With r²SCAN, we obtain for La₆Cu₆O₁₇ (space group P312, no. 149) a centroid of the La-projected phonon DOS of 134 cm⁻¹, a centroid of the Cu-projected phonon DOS of 246 cm⁻¹ and a centroid of the O-projected phonon DOS of 382 cm⁻¹. Calculations on holes in the valence band of Na₃Sn₂ClF₆ (space group R3̄c, no. 167) with HSE06+SOC yield a thermopower at 900 K for a doping level of 1e+18 cm⁻³ of 771 μV K⁻¹, a thermopower at 900 K for a doping level of 1e+19 cm⁻³ of 572 μV K⁻¹, a thermopower at 900 K for a doping level of 1e+20 cm⁻³ of 374 μV K⁻¹ and a thermopower at 900 K for a doping level of 1e+21 cm⁻³ of 174 μV K⁻¹.